DFT results

Calculations on CaScZn4 [Pmmm] with DFT (LDA) yield a volume of 17.5 Å³/atom.

With DFT-r2SCAN, we obtain for Ga2LaPd2Y [P-3m1] a formation energy of -0.90 eV/atom.

Calculations on HgMgTe4Zn2 [I-42m] with PET-OMat-S+D3(BJ) (machine-learned potential) (remark: without LO-TO splitting) yield a highest zone-center phonon of 278 cm-1.

Calculations on MoP2Ti [P-3m1] with DFT-PBEsol yield a calculated band gap of 0.00 eV.

With DFT-HSE06, we obtain for Se3SnZn [R-3] a calculated smallest direct gap of 1.278 eV.

Calculations on C4Ta3Zr [P-6m2] with DFT-PBEsol yield a resistivity at 300 K of 46.8 μΩ cm.

With r2SCAN+D3(BJ), we obtain for Br2ClNbO [C2] (-1.6% [100] uniaxial strain) a longest distance from Nb to its first shell of neighbours of 1.778 Å and a mean transverse strain of 0.144 %.

Calculations on GeSi3TiW [P4mm] with PET-OMAD-S (machine-learned potential) yield a bulk modulus of 163 GPa.

Calculations on GeO4Ti [Cmmm] with DFT-r2SCAN yield a density of 5.144 g/cm³, a mean distance to the nearest neighbour of 1.909 Å, a lattice constant a of 6.388 Å, a lattice constant b of 6.425 Å, a lattice constant c of 2.902 Å and a mean distance from the Ti site to its 6 nearest neighbours of 1.953 Å.

Calculations on 1T-HfS2 [P-3m1] (+3% [1-100] uniaxial strain) with DSH yield a calculated band gap of 1.92 eV. In the lab, unstrained HfS2 (P-3m1) shows a band gap of 1.96 eV (indirect).

Calculations on Bi2In2Sn [C2/m] with DFT-HSE06 yield a volume of 29.3 Å³/atom.

Calculations on PdTa2 [Fmmm] with DFT-PBEsol yield an energy relative to the P4/nmm structure of 18.20 meV/atom, a Poisson's ratio (Hill average) of 0.361, a longitudinal speed of sound in a polycrystal of 4.424 km/s, a transverse speed of sound in a polycrystal of 2.065 km/s and an elastic Debye temperature of 272.2 K.